Computed values

formula; space group; case; functional; result; experiment
palladium monosilicide (PdSi); F-43m, cubic; external pressure of 12 GPa; PBE; "density of states within about 0.2 eV of the Fermi energy 0.409 states/eV per atom; mean magnitude of the group velocity on the Fermi surface 10.28 10⁵ m/s"; -
GeW2; I4/mmm, tetragonal; -; PBE; "density of states within about 0.2 eV of the Fermi energy 0.839 states/eV per atom; mean magnitude of the group velocity on the Fermi surface 3.989 10⁵ m/s"; -
PtPd4CoSi3; Pm, monoclinic; -; WC; "density of states within about 0.2 eV of the Fermi energy 0.454 states/eV per atom; spin polarization near EF -38.64 %; maximum local spin moment 0.844 μ_B"; -
TiPtSiGe; Pmc2_1, orthorhombic; +1.5% equibiaxial strain in (001); PBE; "density of states within about 0.2 eV of the Fermi energy 0.593 states/eV per atom; E_strained − E_unstrained 2.838 meV per atom; mean in-plane stress σ∥ (positive = tensile) 2.106 GPa"; -
VWO5; I4mm; -; r2SCAN; density of states within about 0.2 eV of the Fermi energy 0.315 states/eV per atom; -
L10 CoNi; P4/mmm, tetragonal; external pressure of 5 GPa; r2SCAN; "density of states within about 0.2 eV of the Fermi energy 0.684 states/eV per atom; mean magnitude of the group velocity on the Fermi surface 4.595 10⁵ m/s; spin polarization near EF -63.88 %; maximum local spin moment 1.921 μ_B"; CoNi (Fm-3m) at ambient pressure: ordered moment 1.8 μB (for Co, neutron diffraction)
TaCo2Al; P4/mmm; -; BLYP; "density of states within about 0.2 eV of the Fermi energy 0.736 states/eV per atom; mean magnitude of the group velocity on the Fermi surface 3.678 10⁵ m/s"; -
AuCdSn2; P-6m2, hexagonal; -; r2SCAN+D3(BJ); density of states within about 0.2 eV of the Fermi energy 0.450 states/eV per atom; -
ordered W0.5Mo0.5PAs; Cm, monoclinic; +1% equibiaxial strain in (100); r2SCAN; "density of states within about 0.2 eV of the Fermi energy 0.174 states/eV per atom; E_strained − E_unstrained 3.334 meV per atom; mean in-plane stress σ∥ (positive = tensile) 3.416 GPa"; -
ZrTiN2; R-3m; +1% biaxial strain in the (0001) plane; LAK; density of states within about 0.2 eV of the Fermi energy 0.373 states/eV per atom; -
Ti4Al2CN; P-3m1, trigonal; -; SCAN; density of states within about 0.2 eV of the Fermi energy 0.423 states/eV per atom; -
Sc6FeSb2; P-62m, hexagonal; -3% biaxial (0001) strain at constant perpendicular cell length; PBEsol; "density of states within about 0.2 eV of the Fermi energy 0.914 states/eV per atom; E_strained − E_unstrained 25.94 meV per atom; mean in-plane stress σ∥ (positive = tensile) -6.910 GPa"; -
HfZrCN; R3m; -3.6% biaxial strain in the (10-10) plane; PBE; "density of states within about 0.2 eV of the Fermi energy 0.236 states/eV per atom; mean magnitude of the group velocity on the Fermi surface 8.698 10⁵ m/s"; -
PtCoCuAl; P4mm, tetragonal; using the TiCoCuAl cell parameters; PBE; "density of states within about 0.2 eV of the Fermi energy 0.841 states/eV per atom; mean magnitude of the group velocity on the Fermi surface 2.753 10⁵ m/s; spin polarization near EF -50.62 %; maximum local spin moment 1.055 μ_B; direction-averaged Drude plasma frequency 4.744 eV; basal-plane Drude plasma energy ħω_p 4.830 eV"; -
TiSn2S3Se3; P3m1, trigonal; -1.6% equibiaxial strain in (0001); rev-vdW-DF2; "density of states within about 0.2 eV of the Fermi energy 0.097 states/eV per atom; E_strained − E_unstrained 5.497 meV per atom; mean in-plane stress σ∥ (positive = tensile) -2.315 GPa"; -
rutile molybdenum(IV) oxide; P4_2/mnm, tetragonal; -; PBEsol; "density of states within about 0.2 eV of the Fermi energy 0.526 states/eV per atom; spin polarization near EF 31.42 %; maximum local spin moment 1.658 μ_B"; -